PH2(tBu) adsorbed on hydroxylated α-Al2O3(0001), with 15.3 bridging OH per nm², coverage 0.73 per nm², intact / HSE06-D3//r2SCAN+rVV10 (remark: not checked against measurements) / adsorption energy (negative if bound): -0.62 eV
the gas-phase dissociative ionization e⁻ + GeF(OH)3 → GeF(OH)2⁺ + OH + 2 e⁻ / r2SCAN-D4//ωB97X-D3(BJ) (remark: not checked against measurements) / thermochemical threshold energy at 0 K: 12.74 eV